DFT results

With HSE12, we obtain for a Cl$_{\mathrm{O}}$ center in hafnium zirconium oxide HfZr$_{3}$O (R-3m) (1 in 7) a density of states within about 0.4 eV of the Fermi level of 0.462 states/eV per atom.
With DFT-r2SCAN, we obtain for a neutral O$_{\mathrm{i}}$ center in Nb$_{2}$MoGa$_{2}$ intermetallic (P4/mbm) (30-atom cell) a density of states within about 0.4 eV of the Fermi level of 0.416 states/eV per atom.
With OFR2, we obtain for the Hf_Zr defect in ZrTi2AgN (P4/mmm, #123) (doped with 12.5% hafnium) a density of states within about 0.4 eV of the Fermi level of 0.776 states/eV per atom.
Calculations on the hafnium niobium molybdenum nitride HfNb$_{4}$MoN$_{6}$ (R3) with DFT-HSE06 yield a density of states within about 0.4 eV of the Fermi level of 0.125 states/eV per atom.
Calculations on the barium strontium chromium oxide Ba$_{2}$SrCr$_{2}$O$_{8}$ (R3m) with r²SCAN-L yield a density of states within about 0.4 eV of the Fermi level of 0.394 states/eV per atom, a spin polarisation near the Fermi level of 99.97 % and a largest spin moment on one atom of 0.948 μB.
With r²SCAN+D3(BJ), we obtain for a Ta$_{\mathrm{V}}$ center in 1T-VTe$_{2}$ (P-3m1) (1 in 9) a density of states within about 0.4 eV of the Fermi level of 0.617 states/eV per atom, a spin polarisation near the Fermi level of 62.79 % and a largest spin moment on one atom of 1.732 μB.
Calculations on Ta substituting for Pt (site 1 of 2) in VPt3S8 (P-3m1) (1 in 9) with vdW-DF-cx yield a density of states within about 0.4 eV of the Fermi level of 0.441 states/eV per atom and a largest spin moment on one atom of 1.172 μB.
Calculations on a Bi$_{\mathrm{Se}}$ center (site 1 of 3) in TaW$_{3}$Se$_{6}$Te$_{2}$ (Pmm2) (4.17% Bi) with rVV10 yield a density of states within about 0.4 eV of the Fermi level of 0.416 states/eV per atom.
Calculations on Mn$_{6}$B$_{2}$Si (Immm) with HSEsol yield a density of states within about 0.4 eV of the Fermi level of 0.580 states/eV per atom.
Calculations on Hf$_{4}$ZrSTe$_{9}$ (Cm) with r²SCAN+D3(BJ) yield a density of states within about 0.4 eV of the Fermi level of 0.195 states/eV per atom.
With optB88-vdW, we obtain for the titanium tantalum niobium carbide TiTa$_{3}$NbC$_{5}$ (Cm) a density of states within about 0.4 eV of the Fermi level of 0.306 states/eV per atom.
With r²SCAN+D3(BJ), we obtain for Y5Sc4In4 (I4/m) a density of states within about 0.4 eV of the Fermi level of 0.973 states/eV per atom.
With DFT-HSE06, we obtain for Ga substituting for Sn in D019 Ti3Sn (P63/mmc) (1 in 6) a density of states within about 0.4 eV of the Fermi level of 0.704 states/eV per atom.
With HISS, we obtain for a neutral Al$_{\mathrm{Cr}}$ center in titanium chromium aluminum carbide TiCrAlC (P-6m2) (32-atom cell) a density of states within about 0.4 eV of the Fermi level of 0.198 states/eV per atom, a spin polarisation near the Fermi level of -13.75 %, a net spin moment of the cell of 13.36 μB and a largest spin moment on one atom of 2.475 μB.
Calculations on Ca2Co2CuO5 (Amm2) with DFT-PBEsol yield a density of states within about 0.4 eV of the Fermi level of 0.667 states/eV per atom, a spin polarisation near the Fermi level of -60.92 % and a largest spin moment on one atom of 1.461 μB.
Calculations on vanadium substituting for tin in IrSn intermetallic (P-3m1) (1 in 18) with r²SCAN+SOC yield a density of states within about 0.4 eV of the Fermi level of 0.446 states/eV per atom.